Computed values

Task: estimate the r2SCAN result for an O vacancy near the interface of amorphous Al2O3 on amorphous SiO2 (0.5 Å into the amorphous SiO2 from interface 1) (remark: one site in one model; a metastable level in HSE06; the same calculation in HSE06 missed its lab check).
Answer: E(+1/0) − E_V, with E_V of amorphous Al2O3 0.70 eV